Computed values

Task: estimate the r2SCAN+rVV10 result for tricarbonyl(2,3-dimethylbutadiene)ruthenium adsorbed on clean Co(0001) surface (0.84 nm² cell).
Answer: molecular adsorption energy (negative if bound) -2.81 eV

Q: What does HSE06 ΔSCF on r2SCAN+rVV10 geometries give for a C atom (in C9H17HfN2O3; bonded to H, 2 C and Hf; one of 5 alike) of the adsorbed product of the step O-Hf(C5H5)(NMe2)2* + O3 → O-Hf(C5H5)(NMe2)(NMeCH2-OOOH)* (earlier: HfCp(NMe2)3 binds at O-H and loses NMe2 as HNMe2) on surface-hydroxylated m-HfO2(-111) (2.3 OH_t and 2.3 OH_br per nm²) (coverage 0.76 per nm²) (remark: its lab check passed, but had no case like this; the product may have lower forms)?
A: The core-level C 1s binding energy (from the vacuum level of the adsorbate-free surface, calibrated to one measured line) is 289.78 eV.

Task: estimate the RPBE + defect scattering theory result for Cu(Al) in CuAl (space group C2/m, no. 12) (the 4i Al site whose nearest neighbor is Cu at 2.43 Å, cell with β = 125°) (remark: not checked against measurements).
Answer: residual resistivity in the dilute limit (averaged over directions) 2.89 μΩ cm per at.%

Task: estimate the rev-vdW-DF2//r2SCAN+rVV10 result for RuO4 adsorbed on a full inhibitor layer of methanesulfonic acid (bound by MeSO3H → CH3SO3* + ½ H2; 5.7 per nm²), less one molecule per cell, on bare Ru(0001) (1.57 nm² cell) (remark: not checked against measurements; its electronic state is in doubt).
Answer: molecular adsorption energy (negative if bound) -2.72 eV

Q: What does r2SCAN meta-GGA give for an H atom (of a hydroxyl; nearest O at 1.046 and 1.56 Å; its O has Ga at 1.86 Å (which has 4 O), Ga at 1.91 Å (4 O)) at an O vacancy holding two H (charge +2; as one H on metal and a hydroxyl; the missing O was bonded to 1 In, 1 Ga and 1 Zn; nearest metals Zn at 1.9 Å, Ga at 2.0 Å, In at 2.5 Å, Ga at 2.7 Å and Ga at 3.1 Å) in amorphous InGaZnO4 (remark: such values missed their lab check, which had only other elements; a learned potential made the glass)?
A: The quadrupole coupling C_Q of ²H is 0.113 MHz and the field-gradient asymmetry η is 0.17.

Q: What does binary-encounter-Bethe (BEB) theory on Hartree-Fock orbitals with an ωB97M-V threshold give for gaseous La(SH)3 (name: tris(sulfanyl)lanthanum) (remark: not checked against measurements; Hartree-Fock's electronic state may differ from DFT's)?
A: The electron-impact ionization rate coefficient (Maxwellian electrons, kT = 2 eV) is 8.1e-16 m³/s, the electron-impact ionization rate coefficient (Maxwellian electrons, kT = 3 eV) is 5.9e-15 m³/s, the electron-impact ionization rate coefficient (Maxwellian electrons, kT = 5 eV) is 3.4e-14 m³/s and the electron-impact ionization rate coefficient (Maxwellian electrons, kT = 10 eV) is 1.5e-13 m³/s.

Q: What does ωB97M-V//ωB97X-D3(BJ) give for an intermediate local minimum on the PES of the gas-phase insertion TiBr4 + SiF2 → Ti(SiBrF2)Br3 (singlet, with both the old and the new bonds) (remark: not checked against measurements)?
A: The enthalpy at 298 K relative to the separated reactants is -31.3 kJ/mol.

Task: estimate the PBEsol on rescaled r2SCAN geometries result for a free-standing (100) nanofilm (thickness 0.95 nm) of Rh (space group Fm-3m, no. 225) (5 atomic layers) (remark: not checked against measurements).
Answer: excess energy over the bulk crystal (0 K) 0.502 eV/atom and excess energy per nominal surface area (0 K) 2.81 J/m²